Compound, Symmetry, System, Method, Result, measured
ordered Sn0.125Ge0.25Si0.625, "P3m1, No. 156", (0001) plane strained biaxially by +1.6%, PBEsol+SOC, average DOS within approximately ±0.2 eV of the Fermi level 0.103 states/eV per atom, -
calcium cadmium zinc oxide (CaCd2ZnO4), "Amm2, No. 38", -, DFT (PBEsol), E_form -1.57 eV/atom, -
KScHf2O6, Amm2, at 2.5 GPa, GLLB-SC, calculated minimum direct band gap 6.806 eV, -
CeRu2Si2, I4/mmm, -1% biaxial strain in the (001) plane, DFT (PBEsol), lattice strain Δd/d0 of the (001) planes 0.873 %, -
ordered AlTe0.25Se0.5S0.25, "P3m1, No. 156", -, r2SCAN+rVV10, bulk elastic modulus 30 GPa, -
3C-SiC, -, -, MACE-MPA-0 (machine-learned potential), ΔE relative to Cm -668.6 meV per atom, -
calcium palladium arsenide (CaPd2As2), "I4/mmm, No. 139", -, DFT (r2SCAN), average DOS within approximately ±0.2 eV of the Fermi level 0.369 states/eV per atom, -
ZrSi4C3Ge2, P3m1, -, SCAN, calculated electronic band gap 0.00 eV, -
WMoTe4, P-6m2, +3% biaxial strain in the (0001) plane, HSE06@PBE, calculated electronic band gap 0.94 eV, -
ordered ZrTa0.5Nb0.5N2, "Pmm2, No. 25", (001) plane strained biaxially by +2%, PET-MAD-S 1.6 (machine-learned potential), "E_strain 15.27 meV per atom; average in-plane normal stress (+ tensile, − compressive) 10.60 GPa", -
sodium aluminum silicide (NaAlSi), "P4/nmm, No. 129", (110) plane strained biaxially by -1%, DFT-LDA, "average DOS within approximately ±0.2 eV of the Fermi level 0.140 states/eV per atom; E_strain 0.908 meV per atom; average in-plane normal stress (+ tensile, − compressive) -0.766 GPa", -
B1 RbCl, -, pressurized to 1.5 GPa, DFT (r2SCAN), temperature of fusion (T_fus) 1109 K, RbCl (Fm-3m) at ambient pressure: melting point = 715 °C
VGaS2Se2, "Pm, No. 6", +3.6% shear deformation between [001] and [010], DFT-LDA, average DOS within approximately ±0.2 eV of the Fermi level 0.518 states/eV per atom; maximum site-projected spin moment 0.000 μB, -
Sb2Se, "Cmce, No. 64", pressurized to 6 GPa, DFT (PBEsol), average volume per atom 23.7 Å³ per atom, -
ordered Ga0.5Al0.5N, "P3m1, No. 156", (0001) plane strained biaxially by +1%, DFT (PBE), mh* (harmonic average over directions) 3.065 mₑ, -
barium titanium tin oxide (Ba2TiSnO6), "Amm2, No. 38", "ε = +2.4% along [100], all other strain components zero", DFT (PBEsol), ⟨dNN⟩ 2.132 Å; shortest bond length from Sn to its first coordination sphere 2.041 Å; longest center-to-vertex distance in the Sn coordination polyhedron 2.137 Å, -